Calculated properties

Q: What does r²SCAN + SOC + a Boltzmann size-effect model give for D022 niobium trialuminide [No. 139] (D0_22 structure, orientation-averaged, single crystal, diffuse surface scattering (p = 0)) (remark: not checked against measurements; its bulk resistivity comes from a calculation that missed its lab check)?
A: The line resistivity at 295 K (5 nm CD, aspect ratio 1) is 204 μΩ cm, the line resistivity at 295 K (10 nm CD, aspect ratio 1) is 119 μΩ cm, the line resistivity at 295 K (20 nm CD, aspect ratio 1) is 74.0 μΩ cm and the line resistivity at 295 K (50 nm CD, aspect ratio 1) is 45.2 μΩ cm.

Task: estimate the r²SCAN + a Boltzmann size-effect model result for Ni2Si [Pnma] ((110) top surface, current along [1-10], single crystal with fully diffuse surfaces) (remark: not checked against measurements; its bulk resistivity comes from a calculation that missed its lab check).
Answer: line resistivity at 295 K (5 nm CD, aspect ratio 1) 39.0 μΩ cm, line resistivity at 295 K (10 nm CD, aspect ratio 1) 27.7 μΩ cm and line resistivity at 295 K (20 nm CD, aspect ratio 1) 22.1 μΩ cm

Q: What does r²SCAN + a Boltzmann size-effect model give for fcc gold ((001)-oriented single crystal, current direction [110], completely diffuse boundary scattering at the surfaces) (remark: not checked against measurements)?
A: The line resistivity at 295 K (5 nm CD, aspect ratio 1) is 14.8 μΩ cm, the line resistivity at 295 K (10 nm CD, aspect ratio 1) is 9.33 μΩ cm and the line resistivity at 295 K (20 nm CD, aspect ratio 1) is 6.29 μΩ cm.

Q: What does r²SCAN + a Boltzmann size-effect model give for Cu4MgY [No. 216] ((001) single crystal, in-plane transport perpendicular to [110], fully diffuse surface scattering (p = 0)) (remark: not checked against measurements; its bulk resistivity comes from a calculation that missed its lab check)?
A: The line resistivity at 295 K (5 nm CD, aspect ratio 1) is 37.3 μΩ cm, the line resistivity at 295 K (10 nm CD, aspect ratio 1) is 25.1 μΩ cm and the line resistivity at 295 K (20 nm CD, aspect ratio 1) is 19.1 μΩ cm.

Q: What does RPBE + a Boltzmann size-effect model give for YRu2Si2 [I4/mmm] (averaged over orientations, single crystal with fully diffuse surfaces) (remark: not checked against measurements; its bulk resistivity comes from a calculation that missed its lab check)?
A: The line resistivity at 295 K (5 nm CD, aspect ratio 1) is 45.1 μΩ cm, the line resistivity at 295 K (10 nm CD, aspect ratio 1) is 30.8 μΩ cm, the line resistivity at 295 K (20 nm CD, aspect ratio 1) is 23.7 μΩ cm and the line resistivity at 295 K (50 nm CD, aspect ratio 1) is 19.6 μΩ cm.

Task: estimate the PBEsol + a Boltzmann size-effect model result for Ni3Li5N3 [No. 189] (orientation-averaged, single crystal, diffuse surface scattering (p = 0)) (remark: not checked against measurements; its bulk resistivity comes from a calculation that missed its lab check).
Answer: line resistivity at 295 K (5 nm CD, aspect ratio 1) 430 μΩ cm, line resistivity at 295 K (10 nm CD, aspect ratio 1) 229 μΩ cm, line resistivity at 295 K (20 nm CD, aspect ratio 1) 128 μΩ cm and line resistivity at 295 K (50 nm CD, aspect ratio 1) 69.0 μΩ cm

Q: What does r²SCAN + a Boltzmann size-effect model give for magnesium metal [No. 139] ((111)-oriented single crystal, current direction [10-1], completely diffuse boundary scattering at the surfaces) (remark: not checked against measurements; in this method it relaxed into a higher symmetry; the lattice has imaginary phonons at 295 K in one or more functionals)?
A: The line resistivity at 295 K (5 nm CD, aspect ratio 1) is 19.0 μΩ cm, the line resistivity at 295 K (10 nm CD, aspect ratio 1) is 11.2 μΩ cm and the line resistivity at 295 K (20 nm CD, aspect ratio 1) is 7.17 μΩ cm.

Task: estimate the r²SCAN + a Boltzmann size-effect model result for niobium monosulfide [No. 187] ((0001)-oriented single crystal, current direction [11-20], completely diffuse boundary scattering at the surfaces) (remark: not checked against measurements; its bulk resistivity comes from a calculation that missed its lab check).
Answer: line resistivity at 295 K (5 nm CD, aspect ratio 1) 43.3 μΩ cm, line resistivity at 295 K (10 nm CD, aspect ratio 1) 32.8 μΩ cm and line resistivity at 295 K (20 nm CD, aspect ratio 1) 27.7 μΩ cm

Task: estimate the r²SCAN + a Boltzmann size-effect model result for B20 rhodium silicide ((110) single crystal, in-plane transport perpendicular to [001], fully diffuse surface scattering (p = 0)) (remark: not checked against measurements; its bulk resistivity comes from a calculation that missed its lab check; leaves out conduction by topological surface states).
Answer: line resistivity at 295 K (5 nm CD, aspect ratio 1) 230 μΩ cm, line resistivity at 295 K (10 nm CD, aspect ratio 1) 149 μΩ cm and line resistivity at 295 K (20 nm CD, aspect ratio 1) 107 μΩ cm

Task: estimate the r²SCAN + SOC + a Boltzmann size-effect model result for θ-TaN [P-6m2] (averaged over orientations, single crystal with fully diffuse surfaces) (remark: not checked against measurements; its bulk resistivity comes from a calculation that missed its lab check).
Answer: line resistivity at 295 K (5 nm CD, aspect ratio 1) 1480 μΩ cm, line resistivity at 295 K (10 nm CD, aspect ratio 1) 809 μΩ cm, line resistivity at 295 K (20 nm CD, aspect ratio 1) 455 μΩ cm and line resistivity at 295 K (50 nm CD, aspect ratio 1) 223 μΩ cm

Task: estimate the RPBE + a Boltzmann size-effect model result for CoW2B2 [No. 71] (orientation-averaged, single crystal, diffuse surface scattering (p = 0)) (remark: not checked against measurements; its bulk resistivity comes from a calculation that missed its lab check).
Answer: line resistivity at 295 K (5 nm CD, aspect ratio 1) 43.2 μΩ cm, line resistivity at 295 K (10 nm CD, aspect ratio 1) 31.2 μΩ cm, line resistivity at 295 K (20 nm CD, aspect ratio 1) 25.4 μΩ cm and line resistivity at 295 K (50 nm CD, aspect ratio 1) 22.1 μΩ cm

Q: What does r²SCAN + a Boltzmann size-effect model give for Pd5Ca [No. 191] ((11-20)-oriented single crystal, current direction [0001], completely diffuse boundary scattering at the surfaces) (remark: not checked against measurements; its bulk resistivity comes from a calculation that missed its lab check)?
A: The line resistivity at 295 K (5 nm CD, aspect ratio 1) is 25.1 μΩ cm, the line resistivity at 295 K (10 nm CD, aspect ratio 1) is 20.8 μΩ cm and the line resistivity at 295 K (20 nm CD, aspect ratio 1) is 18.5 μΩ cm.

Q: What does r²SCAN + a Boltzmann size-effect model give for Ru2MgSc3 [No. 123] ((100) single crystal, in-plane transport perpendicular to [010], fully diffuse surface scattering (p = 0)) (remark: not checked against measurements; its bulk resistivity comes from a calculation that missed its lab check)?
A: The line resistivity at 295 K (5 nm CD, aspect ratio 1) is 19.5 μΩ cm, the line resistivity at 295 K (10 nm CD, aspect ratio 1) is 15.0 μΩ cm and the line resistivity at 295 K (20 nm CD, aspect ratio 1) is 12.7 μΩ cm.

Task: estimate the PBEsol + a Boltzmann size-effect model result for Os2Al3 [I4/mmm] (averaged over orientations, single crystal with fully diffuse surfaces) (remark: not checked against measurements; its bulk resistivity comes from a calculation that missed its lab check).
Answer: line resistivity at 295 K (5 nm CD, aspect ratio 1) 65.3 μΩ cm, line resistivity at 295 K (10 nm CD, aspect ratio 1) 42.9 μΩ cm, line resistivity at 295 K (20 nm CD, aspect ratio 1) 31.6 μΩ cm and line resistivity at 295 K (50 nm CD, aspect ratio 1) 25.0 μΩ cm

Q: What does r²SCAN + a Boltzmann size-effect model give for C54 titanium disilicide (orientation-averaged, single crystal, fully diffuse surfaces, a < b < c) (remark: not checked against measurements; its bulk resistivity comes from a calculation that missed its lab check)?
A: The line resistivity at 295 K (5 nm CD, aspect ratio 1) is 35.7 μΩ cm, the line resistivity at 295 K (10 nm CD, aspect ratio 1) is 23.3 μΩ cm, the line resistivity at 295 K (20 nm CD, aspect ratio 1) is 17.0 μΩ cm and the line resistivity at 295 K (50 nm CD, aspect ratio 1) is 13.2 μΩ cm.

Q: What does r²SCAN + a Boltzmann size-effect model give for Heusler ScCu2In [Fm-3m] (averaged over orientations, single crystal with fully diffuse surfaces) (remark: not checked against measurements; its bulk resistivity comes from a calculation that missed its lab check)?
A: The line resistivity at 295 K (5 nm CD, aspect ratio 1) is 41.6 μΩ cm, the line resistivity at 295 K (10 nm CD, aspect ratio 1) is 27.6 μΩ cm, the line resistivity at 295 K (20 nm CD, aspect ratio 1) is 20.5 μΩ cm and the line resistivity at 295 K (50 nm CD, aspect ratio 1) is 16.4 μΩ cm.

Task: estimate the r²SCAN + a Boltzmann size-effect model result for Al3Ni5 [No. 65] (top surface (101), transport along [010], monocrystalline, completely diffuse boundary scattering, cell chosen with a < b) (remark: not checked against measurements; its bulk resistivity comes from a calculation that missed its lab check).
Answer: line resistivity at 295 K (5 nm CD, aspect ratio 1) 63.2 μΩ cm, line resistivity at 295 K (10 nm CD, aspect ratio 1) 40.5 μΩ cm and line resistivity at 295 K (20 nm CD, aspect ratio 1) 29.1 μΩ cm

Task: estimate the r²SCAN + SOC + a Boltzmann size-effect model result for GaPtLi2 [No. 216] (orientation-averaged, single crystal, diffuse surface scattering (p = 0)) (remark: not checked against measurements; its bulk resistivity comes from a calculation that missed its lab check).
Answer: line resistivity at 295 K (5 nm CD, aspect ratio 1) 26.3 μΩ cm, line resistivity at 295 K (10 nm CD, aspect ratio 1) 17.5 μΩ cm, line resistivity at 295 K (20 nm CD, aspect ratio 1) 13.1 μΩ cm and line resistivity at 295 K (50 nm CD, aspect ratio 1) 10.5 μΩ cm

Q: What does r²SCAN + a Boltzmann size-effect model give for InHfCu2 [No. 225] (orientation-averaged, single crystal, diffuse surface scattering (p = 0)) (remark: not checked against measurements; its bulk resistivity comes from a calculation that missed its lab check)?
A: The line resistivity at 295 K (5 nm CD, aspect ratio 1) is 37.9 μΩ cm, the line resistivity at 295 K (10 nm CD, aspect ratio 1) is 25.0 μΩ cm, the line resistivity at 295 K (20 nm CD, aspect ratio 1) is 18.5 μΩ cm and the line resistivity at 295 K (50 nm CD, aspect ratio 1) is 14.9 μΩ cm.

Q: What does r²SCAN + a Boltzmann size-effect model give for Ni2YSi2 [No. 139] ((100)-oriented single crystal, current direction [010], completely diffuse boundary scattering at the surfaces) (remark: not checked against measurements; its bulk resistivity comes from a calculation that missed its lab check)?
A: The line resistivity at 295 K (5 nm CD, aspect ratio 1) is 47.9 μΩ cm, the line resistivity at 295 K (10 nm CD, aspect ratio 1) is 34.2 μΩ cm and the line resistivity at 295 K (20 nm CD, aspect ratio 1) is 27.4 μΩ cm.

Q: What does r²SCAN + a Boltzmann size-effect model give for ScNi2Si2 [I4/mmm] ((001) top surface, current in that plane and perpendicular to [100], single crystal with fully diffuse surfaces) (remark: not checked against measurements; its bulk resistivity comes from a calculation that missed its lab check)?
A: The line resistivity at 295 K (5 nm CD, aspect ratio 1) is 47.7 μΩ cm, the line resistivity at 295 K (10 nm CD, aspect ratio 1) is 33.7 μΩ cm and the line resistivity at 295 K (20 nm CD, aspect ratio 1) is 26.9 μΩ cm.

Task: estimate the PBEsol + a Boltzmann size-effect model result for B19 RhMo [No. 51] ((101)-oriented single crystal, current direction [010], completely diffuse boundary scattering at the surfaces) (remark: not checked against measurements; its bulk resistivity comes from a calculation that missed its lab check; the lattice has imaginary phonons at 295 K in one or more functionals).
Answer: line resistivity at 295 K (5 nm CD, aspect ratio 1) 16.6 μΩ cm, line resistivity at 295 K (10 nm CD, aspect ratio 1) 13.4 μΩ cm and line resistivity at 295 K (20 nm CD, aspect ratio 1) 11.5 μΩ cm

Q: What does PBEsol + a Boltzmann size-effect model give for B20 cobalt monosilicide (orientation-averaged, single crystal, diffuse surface scattering (p = 0)) (remark: not checked against measurements; its bulk resistivity comes from a calculation that missed its lab check; leaves out conduction by topological surface states)?
A: The line resistivity at 295 K (5 nm CD, aspect ratio 1) is 304 μΩ cm, the line resistivity at 295 K (10 nm CD, aspect ratio 1) is 194 μΩ cm, the line resistivity at 295 K (20 nm CD, aspect ratio 1) is 134 μΩ cm and the line resistivity at 295 K (50 nm CD, aspect ratio 1) is 93.5 μΩ cm.

Q: What does r²SCAN + a Boltzmann size-effect model give for hexagonal rhenium diboride ((11-20)-oriented single crystal, current direction [1-100], completely diffuse boundary scattering at the surfaces) (remark: not checked against measurements; its bulk resistivity comes from a calculation that missed its lab check)?
A: The line resistivity at 295 K (5 nm CD, aspect ratio 1) is 37.6 μΩ cm, the line resistivity at 295 K (10 nm CD, aspect ratio 1) is 26.0 μΩ cm and the line resistivity at 295 K (20 nm CD, aspect ratio 1) is 19.5 μΩ cm.